Relaxed structures from a DFT study of an Al vacancy near the interface of pseudomorphic Al0.5Ga0.5N on GaN(0001)

They can include metastable forms and reference structures, such as a clean host or a free molecule. Learned potentials proposed many of the starting structures, and made any amorphous part.

A periodic cell (Al79Ga240N320, charge -3), relaxed in HSE06:
639
Lattice="12.7344 11.0283 0 -12.7344 11.0283 0 0 0 25.6158" pbc="T T T"
N 6.362 7.35 0.583
N 0.002 1.839 0.73
N -4.779 4.596 0.686
N -1.591 4.598 0.731
N 1.586 4.592 0.684
N 4.774 4.581 0.738
N -6.371 7.35 0.687
N -3.186 7.353 0.733
N -0.009 7.351 0.688
N 3.17 7.359 0.738
N -11.14 10.108 0.732
N -7.962 10.104 0.687
N -4.775 10.106 0.732
N -1.598 10.106 0.688
N 1.586 10.114 0.731
N 4.759 10.118 0.688
N 7.969 10.119 0.729
N 11.144 10.111 0.684
N -9.556 12.859 0.687
N -6.367 12.859 0.731
N -3.186 12.859 0.687
N -0.001 12.869 0.731
N 3.177 12.871 0.686
N 6.368 12.871 0.727
N 9.549 12.87 0.685
N -4.777 15.606 0.688
N -1.59 15.623 0.727
N 1.588 15.624 0.686
N 4.776 15.626 0.73
N -3.172 18.387 0.73
N 0.001 18.379 0.686
N 3.186 18.381 0.732
Ga -3.189 3.673 1.332
Ga 0.005 3.679 1.345
Ga 3.177 3.672 1.331
Ga -4.782 6.429 1.335
Ga -1.589 6.436 1.348
Ga 1.586 6.43 1.332
Ga 4.801 6.449 1.286
Ga -9.548 9.192 1.348
Ga -6.374 9.186 1.335
Ga -3.18 9.192 1.349
Ga -0.006 9.187 1.332
Ga 3.186 9.195 1.341
Ga 6.361 9.162 1.267
Ga 9.553 9.193 1.337
Ga -11.14 11.948 1.346
Ga -7.965 11.944 1.332
Ga -4.772 11.949 1.346
Ga -1.598 11.943 1.333
Ga 4.769 11.944 1.328
Ga 7.962 11.948 1.341
Ga 11.136 11.944 1.329
Ga 1.594 11.951 1.345
Ga -6.363 14.705 1.342
Ga -3.191 14.702 1.329
Ga 0.001 14.709 1.344
Ga 3.176 14.703 1.333
Ga 6.371 14.705 1.345
Ga -4.805 17.472 1.267
Ga -1.592 17.465 1.341
Ga 1.585 17.459 1.333
Ga 4.779 17.463 1.349
Ga -0.008 20.215 1.331
N -3.187 3.676 3.298
N -0.001 3.676 3.305
N 3.177 3.672 3.297
N -4.779 6.432 3.3
N -1.593 6.434 3.308
N 1.585 6.43 3.298
N 4.778 6.435 3.275
N -9.55 9.19 3.307
N -6.371 9.188 3.3
N -3.184 9.19 3.308
N -0.005 9.189 3.298
N 3.181 9.194 3.304
N 6.364 9.187 3.264
N 9.554 9.193 3.3
N -11.143 11.947 3.306
N -7.963 11.944 3.298
N -4.775 11.946 3.306
N -1.595 11.945 3.298
N 1.592 11.95 3.305
N 11.139 11.947 3.296
N 4.772 11.95 3.295
N 7.959 11.952 3.303
N -6.366 14.701 3.304
N -3.184 14.701 3.296
N 0.002 14.705 3.305
N 3.18 14.705 3.298
N 6.368 14.708 3.305
N -4.781 17.461 3.264
N -1.589 17.461 3.303
N 1.59 17.461 3.299
N 4.776 17.463 3.308
N -0.002 20.217 3.297
Ga -0.003 1.837 3.928
Ga -4.776 4.595 3.934
Ga -1.594 4.594 3.93
Ga 1.591 4.595 3.931
Ga 4.774 4.602 3.91
Ga 3.188 7.349 3.91
Ga -6.368 7.352 3.936
Ga -3.186 7.351 3.932
Ga 0.001 7.353 3.933
Ga 6.367 7.353 3.903
Ga -11.146 10.108 3.93
Ga -7.96 10.11 3.935
Ga -4.778 10.109 3.931
Ga -1.592 10.11 3.934
Ga 1.591 10.108 3.927
Ga 4.782 10.105 3.913
Ga 7.95 10.104 3.908
Ga 11.14 10.109 3.929
Ga -9.551 12.867 3.932
Ga -6.37 12.867 3.928
Ga -3.184 12.868 3.931
Ga -0.002 12.866 3.929
Ga 3.184 12.866 3.931
Ga 6.365 12.865 3.926
Ga 9.549 12.865 3.93
Ga -4.777 15.632 3.913
Ga -1.595 15.623 3.926
Ga 1.591 15.624 3.933
Ga 4.773 15.622 3.93
Ga -3.194 18.377 3.909
Ga -0.003 18.381 3.931
Ga 3.181 18.38 3.932
N -0.002 1.838 5.89
N -4.777 4.596 5.894
N -1.594 4.595 5.891
N 1.589 4.595 5.891
N 4.773 4.596 5.878
N -6.368 7.352 5.895
N -3.186 7.352 5.893
N -0.002 7.352 5.892
N 3.182 7.351 5.878
N 6.366 7.353 5.873
N -11.144 10.109 5.891
N -7.96 10.108 5.894
N -4.777 10.108 5.892
N -1.594 10.109 5.893
N 1.589 10.11 5.889
N 4.776 10.11 5.879
N 7.956 10.109 5.877
N 11.142 10.11 5.889
N -9.552 12.865 5.892
N -6.369 12.865 5.889
N -3.185 12.866 5.891
N -0.002 12.866 5.89
N 3.182 12.867 5.891
N 6.366 12.868 5.888
N 9.55 12.867 5.891
N -4.776 15.625 5.88
N -1.593 15.623 5.888
N 1.591 15.624 5.893
N 4.774 15.624 5.892
N -3.186 18.379 5.877
N 0 18.381 5.891
N 3.182 18.38 5.893
Ga -3.184 3.675 6.525
Ga -0.001 3.676 6.524
Ga 3.185 3.678 6.518
Ga -4.776 6.433 6.527
Ga -1.593 6.433 6.525
Ga 1.594 6.434 6.518
Ga 4.776 6.434 6.51
Ga -9.553 9.19 6.526
Ga -6.368 9.19 6.527
Ga -3.185 9.19 6.526
Ga 0 9.191 6.524
Ga 3.185 9.189 6.513
Ga 6.366 9.188 6.51
Ga 9.546 9.188 6.512
Ga -11.144 11.947 6.524
Ga -7.96 11.948 6.524
Ga -4.777 11.948 6.524
Ga -1.593 11.948 6.525
Ga 1.59 11.947 6.523
Ga 4.775 11.945 6.518
Ga 7.957 11.944 6.517
Ga 11.141 11.947 6.523
Ga -6.369 14.708 6.513
Ga -3.187 14.707 6.518
Ga -0.003 14.704 6.524
Ga 3.182 14.704 6.525
Ga 6.365 14.703 6.525
Ga -4.778 17.463 6.511
Ga -1.597 17.462 6.517
Ga 1.589 17.461 6.525
Ga 4.773 17.461 6.527
Ga -0.002 20.219 6.523
N -3.185 3.677 8.482
N -0.002 3.676 8.482
N 3.183 3.676 8.475
N -4.776 6.433 8.484
N -1.594 6.433 8.484
N 1.591 6.434 8.475
N 4.774 6.434 8.47
N -9.552 9.19 8.485
N -6.368 9.19 8.484
N -3.185 9.19 8.486
N -0.002 9.191 8.48
N 3.182 9.19 8.474
N 6.366 9.19 8.468
N 9.549 9.19 8.473
N -11.144 11.947 8.483
N -7.96 11.947 8.48
N -4.777 11.946 8.482
N -1.593 11.947 8.481
N 1.59 11.948 8.481
N 4.774 11.948 8.475
N 7.958 11.947 8.477
N 11.142 11.948 8.479
N -6.369 14.704 8.474
N -3.185 14.704 8.475
N -0.001 14.704 8.482
N 3.183 14.705 8.482
N 6.366 14.705 8.484
N -4.777 17.462 8.468
N -1.594 17.462 8.477
N 1.591 17.461 8.482
N 4.774 17.461 8.486
N 0 20.219 8.479
Ga -0.003 1.838 9.12
Ga -4.776 4.594 9.119
Ga -1.593 4.594 9.121
Ga 1.593 4.597 9.114
Ga 4.774 4.597 9.113
Ga -6.367 7.353 9.12
Ga -3.185 7.351 9.122
Ga 0.002 7.353 9.116
Ga 3.184 7.352 9.113
Ga 6.367 7.353 9.108
Ga -11.146 10.109 9.12
Ga -7.96 10.111 9.119
Ga -4.777 10.11 9.121
Ga -1.591 10.11 9.118
Ga 1.591 10.108 9.116
Ga 4.777 10.108 9.11
Ga 7.955 10.107 9.113
Ga 11.14 10.109 9.113
Ga -9.551 12.869 9.116
Ga -6.369 12.868 9.116
Ga -3.184 12.869 9.116
Ga -0.002 12.866 9.12
Ga 3.184 12.865 9.116
Ga 6.365 12.863 9.117
Ga 9.55 12.865 9.116
Ga -4.776 15.627 9.11
Ga -1.596 15.624 9.117
Ga 1.591 15.623 9.118
Ga 4.773 15.621 9.122
Ga -3.188 18.38 9.113
Ga -0.003 18.381 9.116
Ga 3.18 18.38 9.122
N -0.003 1.837 11.077
N -4.774 4.596 11.073
N -1.595 4.594 11.078
N 1.593 4.597 11.066
N 4.772 4.595 11.067
N -6.366 7.353 11.074
N -3.187 7.35 11.079
N 0.001 7.354 11.069
N 3.181 7.351 11.067
N 6.369 7.354 11.057
N -11.146 10.108 11.077
N -7.958 10.11 11.073
N -4.779 10.108 11.078
N -1.591 10.111 11.072
N 1.587 10.109 11.071
N 4.778 10.111 11.061
N 7.955 10.108 11.067
N 11.144 10.111 11.065
N -9.549 12.868 11.068
N -6.371 12.864 11.071
N -3.183 12.868 11.069
N -0.004 12.866 11.077
N 3.184 12.868 11.069
N 6.364 12.865 11.072
N 9.552 12.868 11.069
N -4.774 15.626 11.061
N -1.595 15.622 11.071
N 1.592 15.624 11.072
N 4.772 15.621 11.079
N -3.188 18.379 11.066
N 0.001 18.382 11.068
N 3.18 18.379 11.079
Ga -3.186 3.673 11.722
Ga 0.004 3.679 11.711
Ga 3.182 3.678 11.719
Ga -4.778 6.43 11.722
Ga -1.588 6.434 11.711
Ga 1.592 6.432 11.719
Ga 4.78 6.437 11.708
Ga -9.551 9.192 11.71
Ga -6.371 9.19 11.722
Ga -3.182 9.192 11.71
Ga -0.001 9.189 11.721
Ga 3.186 9.191 11.703
Ga 6.364 9.186 11.72
Ga 9.55 9.191 11.706
Ga -7.962 11.949 11.72
Ga -1.596 11.947 11.721
Ga 1.593 11.947 11.709
Ga 4.773 11.943 11.719
Ga 7.959 11.945 11.709
Ga 11.139 11.945 11.72
Ga -11.141 11.95 11.71
Ga -4.775 11.951 11.709
Ga -6.366 14.708 11.703
Ga -3.189 14.706 11.719
Ga -0.003 14.707 11.711
Ga 3.179 14.701 11.722
Ga 6.368 14.701 11.712
Ga -4.781 17.463 11.72
Ga -1.595 17.463 11.708
Ga 1.586 17.46 11.721
Ga 4.775 17.461 11.711
Ga -0.006 20.218 11.719
N 4.808 6.453 13.648
N 3.212 9.212 13.643
N 9.584 9.211 13.644
N -6.335 14.72 13.642
N -3.213 3.66 13.683
N 0.033 3.696 13.66
N 3.152 3.659 13.675
N -4.806 6.415 13.685
N 1.561 6.415 13.675
N -1.56 6.452 13.66
N -9.52 9.208 13.66
N -6.398 9.172 13.685
N -3.153 9.208 13.66
N -0.03 9.173 13.681
N 6.337 9.173 13.671
N -7.989 11.93 13.682
N -1.623 11.93 13.683
N 4.744 11.932 13.676
N 11.114 11.932 13.68
N -11.111 11.966 13.659
N -4.745 11.965 13.658
N 1.621 11.967 13.658
N 7.989 11.967 13.653
N -3.214 14.687 13.676
N 0.028 14.723 13.66
N 3.151 14.688 13.684
N 6.397 14.721 13.661
N -4.807 17.446 13.671
N 1.561 17.445 13.682
N -1.562 17.479 13.652
N 4.806 17.478 13.661
N -0.03 20.202 13.68
Ga 0.003 1.841 14.288
Al -4.777 4.591 14.273
Ga -1.586 4.597 14.287
Al 1.598 4.599 14.277
Ga 4.783 4.601 14.286
Al -6.369 7.351 14.271
Ga -3.179 7.353 14.286
Al 0.005 7.351 14.275
Ga 3.192 7.358 14.286
Al 6.367 7.353 14.296
Ga -11.143 10.112 14.286
Al -7.961 10.112 14.272
Ga -4.772 10.114 14.286
Al -1.591 10.109 14.272
Ga 1.6 10.109 14.288
Al 4.775 10.104 14.275
Ga 7.96 10.106 14.294
Al 11.136 10.107 14.271
Al -9.551 12.872 14.275
Ga -6.364 12.876 14.287
Al -3.187 12.87 14.274
Ga 0.002 12.869 14.287
Al 3.183 12.862 14.274
Ga 6.37 12.86 14.292
Al 9.547 12.862 14.272
Al -4.781 15.628 14.275
Ga -1.597 15.629 14.291
Al 1.587 15.623 14.273
Ga 4.777 15.621 14.287
Ga -3.188 18.385 14.293
Al -0.008 18.38 14.271
Ga 3.184 18.382 14.286
N 4.727 10.095 16.145
N -4.814 15.591 16.145
N 0.033 1.859 16.24
N -4.808 4.575 16.165
N -1.559 4.614 16.24
N 1.566 4.581 16.166
N 4.812 4.597 16.214
N -6.4 7.332 16.164
N -0.033 7.334 16.163
N 6.334 7.335 16.168
N -3.156 7.368 16.239
N 3.203 7.385 16.214
N -11.111 10.126 16.238
N -7.991 10.088 16.164
N -4.747 10.122 16.239
N -1.627 10.089 16.163
N 1.613 10.132 16.238
N 8.004 10.131 16.22
N 11.119 10.098 16.16
N -9.582 12.846 16.163
N -3.217 12.844 16.162
N -6.338 12.875 16.237
N 0.024 12.886 16.239
N 3.146 12.852 16.163
N 6.395 12.88 16.24
N 9.522 12.852 16.16
N -1.569 15.643 16.24
N 1.556 15.607 16.164
N 4.804 15.639 16.24
N -3.144 18.411 16.22
N -0.029 18.364 16.159
N 3.214 18.397 16.239
Ga -3.189 3.667 16.815
Al 0.017 3.686 16.811
Ga 3.193 3.685 16.835
Ga -4.784 6.424 16.812
Al -1.58 6.439 16.809
Ga 1.604 6.437 16.835
Al -9.545 9.194 16.807
Ga -6.377 9.185 16.811
Al -3.177 9.193 16.808
Ga -0.005 9.183 16.814
Al 3.197 9.194 16.812
Al 9.551 9.192 16.81
Ga -7.969 11.947 16.814
Ga -1.606 11.944 16.813
Ga 4.766 11.922 16.829
Al 7.965 11.937 16.821
Ga 11.133 11.943 16.814
Al -11.133 11.953 16.809
Al -4.77 11.953 16.809
Al 1.596 11.952 16.811
Al -6.359 14.716 16.812
Ga -3.212 14.711 16.828
Al -0.004 14.713 16.812
Ga 3.169 14.695 16.814
Al 6.372 14.699 16.811
Al -1.601 17.473 16.821
Ga 1.576 17.459 16.813
Al 4.78 17.462 16.807
Ga -0.013 20.213 16.813
Al 4.783 6.439 16.858
Ga 6.356 9.17 16.891
Ga -4.8 17.464 16.891
N 4.588 6.325 18.637
N 0.034 3.696 18.703
N -1.573 6.46 18.701
N -9.513 9.207 18.701
N -3.153 9.206 18.702
N 3.205 9.224 18.701
N 9.602 9.222 18.696
N 6.331 9.449 18.721
N -11.111 11.952 18.701
N -4.743 11.952 18.703
N 1.614 11.975 18.703
N 8.026 12.022 18.701
N -6.329 14.706 18.701
N 0.034 14.724 18.703
N 6.401 14.732 18.702
N -4.572 17.303 18.721
N -1.499 17.484 18.701
N 4.813 17.481 18.7
N 3.13 3.61 18.778
N -3.205 3.677 18.771
N -4.811 6.416 18.77
N 1.509 6.418 18.778
N -6.399 9.166 18.77
N -0.038 9.174 18.771
N -7.989 11.917 18.771
N -1.619 11.911 18.77
N 11.121 11.937 18.771
N 4.705 11.988 18.775
N -3.188 14.625 18.775
N 3.141 14.707 18.77
N 1.577 17.451 18.77
N -0.024 20.204 18.77
Ga 0.015 1.845 19.338
Al -4.781 4.589 19.337
Ga -1.574 4.608 19.338
Al 1.602 4.6 19.332
Ga 4.789 4.634 19.337
Al -6.374 7.346 19.338
Ga 3.224 7.347 19.337
Ga -3.18 7.355 19.34
Al -0.014 7.35 19.341
Ga -11.136 10.11 19.34
Al -7.964 10.104 19.339
Ga -4.77 10.112 19.34
Al -1.595 10.099 19.34
Ga 1.608 10.111 19.339
Al 4.782 10.124 19.331
Ga 7.949 10.111 19.325
Al 11.131 10.105 19.337
Al -3.183 12.841 19.343
Al -9.56 12.853 19.34
Ga -6.36 12.881 19.339
Ga 0.001 12.874 19.338
Al 3.16 12.883 19.342
Ga 6.376 12.853 19.327
Al 9.556 12.878 19.34
Al -4.762 15.624 19.331
Ga -1.602 15.639 19.328
Al 1.577 15.629 19.338
Ga 4.783 15.624 19.337
Ga -3.191 18.374 19.325
Al 0.006 18.38 19.34
Ga 3.198 18.385 19.339
N -4.81 4.578 21.233
N 1.557 4.575 21.234
N -6.403 7.33 21.233
N -0.047 7.336 21.238
N -7.993 10.083 21.234
N -1.63 10.084 21.235
N 4.721 10.112 21.235
N 11.116 10.096 21.234
N -9.587 12.832 21.237
N -3.217 12.829 21.238
N 3.135 12.861 21.238
N 9.527 12.861 21.236
N -4.803 15.577 21.235
N 1.554 15.609 21.234
N -0.021 18.365 21.236
N 0.035 1.857 21.304
N -1.559 4.618 21.304
N 4.802 4.595 21.312
N -3.159 7.369 21.304
N 3.196 7.377 21.312
N -11.109 10.123 21.304
N -4.747 10.12 21.305
N 1.614 10.132 21.307
N 8.01 10.148 21.3
N -6.337 12.874 21.307
N 0.024 12.885 21.304
N 6.397 12.889 21.3
N -1.562 15.641 21.3
N 4.804 15.643 21.302
N -3.127 18.408 21.3
N 3.219 18.398 21.304
N 6.338 7.337 21.786
Ga 6.361 9.199 21.827
Ga -4.773 17.453 21.827
Ga -3.189 3.674 21.866
Al 0.012 3.682 21.865
Ga 3.18 3.669 21.86
Ga -4.787 6.426 21.867
Al -1.587 6.439 21.87
Ga 1.585 6.433 21.86
Al 4.77 6.431 21.879
Al -9.545 9.193 21.869
Ga -6.378 9.183 21.867
Al -3.179 9.192 21.87
Ga -0.007 9.184 21.867
Al 3.195 9.191 21.866
Al 9.549 9.191 21.859
Al -11.137 11.948 21.869
Ga -7.968 11.942 21.866
Al -4.772 11.949 21.869
Ga -1.602 11.938 21.868
Ga 4.761 11.943 21.86
Ga 11.134 11.943 21.864
Al 1.593 11.952 21.868
Al 7.969 11.951 21.859
Al -6.362 14.715 21.866
Ga -3.197 14.696 21.861
Al -0.002 14.711 21.864
Ga 3.168 14.703 21.867
Al 6.372 14.703 21.863
Al -1.588 17.469 21.86
Ga 1.582 17.459 21.868
Al 4.781 17.463 21.869
Ga -0.013 20.214 21.866
N 3.133 3.635 23.83
N -3.217 3.665 23.83
N 0.029 3.694 23.767
N -4.813 6.415 23.83
N 1.531 6.409 23.83
N 4.716 6.399 23.803
N -1.567 6.455 23.769
N -9.515 9.209 23.768
N -6.402 9.168 23.831
N -3.151 9.209 23.769
N -0.038 9.17 23.832
N 3.212 9.214 23.772
N 9.59 9.214 23.765
N 6.331 9.261 23.846
N -7.994 11.921 23.831
N -1.623 11.92 23.832
N 11.11 11.931 23.83
N -11.112 11.959 23.769
N -4.741 11.96 23.77
N 1.623 11.972 23.769
N 4.731 11.951 23.829
N 8.001 11.989 23.763
N -6.333 14.717 23.772
N -3.205 14.664 23.83
N 0.038 14.724 23.765
N 3.147 14.694 23.831
N 6.401 14.732 23.764
N -4.734 17.396 23.846
N 1.564 17.444 23.831
N -1.537 17.479 23.764
N 4.812 17.483 23.767
N -0.032 20.199 23.831
Al 6.361 7.35 24.096
Ga 0.004 1.84 24.387
Al -4.781 4.593 24.398
Ga -1.586 4.6 24.389
Al 1.587 4.592 24.393
Ga 4.765 4.583 24.395
Al -6.372 7.35 24.401
Al -0.01 7.349 24.398
Ga -3.183 7.355 24.392
Ga 3.168 7.351 24.395
Ga -11.141 10.109 24.39
Al -7.963 10.107 24.4
Ga -4.772 10.111 24.391
Al -1.595 10.104 24.4
Ga 1.599 10.112 24.386
Al 4.772 10.122 24.396
Ga 7.96 10.123 24.38
Al 11.134 10.106 24.394
Al -9.56 12.858 24.397
Ga -6.363 12.872 24.387
Al -3.185 12.858 24.398
Ga 0.003 12.871 24.388
Al 3.176 12.872 24.397
Ga 6.372 12.868 24.38
Al 9.548 12.87 24.395
Al -4.767 15.615 24.396
Ga -1.59 15.628 24.381
Al 1.585 15.624 24.398
Ga 4.78 15.626 24.388
Ga -3.173 18.377 24.38
Al -0.002 18.378 24.397
Ga 3.19 18.383 24.391
